crystal & space group & system & method & remark & result \\
\hline
gas-phase oxidative addition Ir(MeCp) + SiH4 → IrH(MeCp)(SiH3) & - & - & collision theory for hard spheres 5 Å across & not checked against measurements; no saddle was found, and the real rate may be far lower; needs a change of spin, so may be far slower; may be far slower at low pressure & log10 of an upper bound on the rate constant in cm³ molecule⁻¹ s⁻¹ (100 °C, singlet path, high-pressure limit) -9.4; log10 of an upper bound on the rate constant in cm³ molecule⁻¹ s⁻¹ (200 °C, singlet path, high-pressure limit) -9.3; log10 of an upper bound on the rate constant in cm³ molecule⁻¹ s⁻¹ (300 °C, singlet path, high-pressure limit) -9.3; log10 of an upper bound on the rate constant in cm³ molecule⁻¹ s⁻¹ (400 °C, singlet path, high-pressure limit) -9.3 \\
gas-phase DEA pathway of MnBr(CO)$_3$ with MnBr(CO)$_2$⁻ as the ionic fragment and CO as the neutral fragment & - & - & PBE0-D3(BJ)//ωB97X-D3(BJ) & not checked against measurements; the double hybrid and the other functionals disagree; a ground state's spin is unsure & thermochemical threshold energy at 0 K -1.06 eV \\
a free-standing (011) film of 8 cation layers cut from polar orthorhombic (Pca21) ZrO2 & - & polar axis c, with 4 H2O taken up on each face and 1 × (H⁺ taken off on the positive face and H⁺ added on the negative face) per 38 Å² cell & PBEsol on r2SCAN+rVV10 geometries & not checked against measurements; some molecules are loosely bound and turn easily; sensitive to the arrangement of H & vacuum level at the polarization's positive face minus that at its negative face 0.86 eV \\
cubic diamond (C) & - & Nb substitutional ($\mathrm{Nb_{C}}$), charge state +1, Nb relaxed off-center & HSE06 (partly with r2SCAN force constants) + T-matrix & not checked against measurements; from a small supercell, whose images affect the defect strongly & resonant phonon-scattering frequency 7.4 THz \\
Ne–Mn pair (neutral atoms, isolated) & - & lowest state found, referenced to the free atoms & scalar-relativistic Hartree-Fock & not checked against measurements & interaction energy (1.5 Å apart) 6.049 eV; interaction energy (1.6 Å apart) 4.129 eV; interaction energy (1.8 Å apart) 2.133 eV; interaction energy (2 Å apart) 1.254 eV; interaction energy (2.2 Å apart) 0.802 eV; interaction energy (2.4 Å apart) 0.532 eV \\
reaction of H$_3$PO$_4$ with the Si native oxide cluster model Si(OSiH$_3$)$_3$-H in water, breaking the Si–H bond & - & 3 additional explicit water molecules, 1 M etchant, associative mechanism & ωB97M-V/SMD//B3LYP-D4 & this method missed its lab check & Gibbs energy of the reactant complex relative to the separated reactants (25 °C) 36.9 kJ/mol; Gibbs energy of the intermediate relative to the separated reactants (adduct, 25 °C) 68.2 kJ/mol; Gibbs energy of the second transition state relative to the separated reactants (Si-H breaks and H transfer, 25 °C) 113.4 kJ/mol; Gibbs energy of the product complex relative to the separated reactants (25 °C) -66.2 kJ/mol \\
gaseous CoOCl & - & name: chlorooxocobalt & r2SCAN-D4//ωB97X-D3(BJ) & not checked against measurements & vertical electron affinity 2.60 eV; adiabatic electron affinity 2.62 eV; anion vertical detachment energy 2.71 eV \\
β-Si3N4 & P63/m & B on Si's site next to interstitial H, charge -1, spin 1/2, about C1 symmetry, nucleus: N with 1 B at 1.62 Å and 2 Si at 1.73 Å, 2.35 Å from the atom with the most spin & r2SCAN on HSE06 geometries & this charge is never the stable one & quadrupole coupling eQVzz/h of ¹⁴N -2.32 MHz; net spin on the atom (in its Voronoi cell) 0.074 electrons \\
bare Ru(0001) & - & inhibitor layer of butyl(dimethylamino)dimethylsilane (bound by SiMe2(nBu)(NMe2) → SiC8H20N* + ½ H2), 1.57 nm² cell & r2SCAN+rVV10 & this method missed its lab check on layers' densities and losses & saturation coverage (until sites run out or further molecules gain over 1.4 eV less than the first) 1.9 molecules per nm² \\
TiC & Fm-3m & Au on C's site & DFT-r2SCAN & not checked against measurements & solution energy (against bulk Au and diamond) 4.84 eV \\
cubic InP & F-43m, #216 & sheared along [11-2] on (111) with all other stress components relaxed to a constant 2 GPa hydrostatic tension, stress and strain in excess of their hydrostatic values & RPBE & - & true shear stress (at 21% shear strain) 3.59 GPa; true shear stress (at 24.5% shear strain) 3.92 GPa; true shear stress (at 28% shear strain) 4.20 GPa; true shear stress (at 31.5% shear strain) 4.42 GPa; true shear stress (at 35% shear strain) 4.61 GPa; true shear stress (at 38.5% shear strain) 4.75 GPa \\
dissociation of Mo(N(CH$_3$)$_2$)(NH$_2$)* into Mo(NH$_2$)* and N(CH$_3$)$_2$* on Mo/N-terminated β-Mo$_2$N(001) & - & - & RPBE//rev-vdW-DF2 & the saddle has no imaginary mode on a rigid slab; an earlier saddle may be higher & activation barrier from the adsorbed reactant 1.37 eV \\